DFT results

Within r2SCAN+rVV10, a shorted capacitor of wurtzite Al0.67Sc0.33N (0001) on Al(111) and under Ru(0001) (8 cation planes thick, ordered alloy with zigzag chains of the rarer cation, fcc Al and hcp Ru strained to fit the film, abrupt single-domain model, polarized away from the top interface, planes counted from the interface that the polarization points away from) (remark: not checked against measurements) is found to have an out-of-plane polar cation-anion offset in cation plane 7 of 0.48 Å and an out-of-plane polar cation-anion offset in cation plane 8 of 0.53 Å.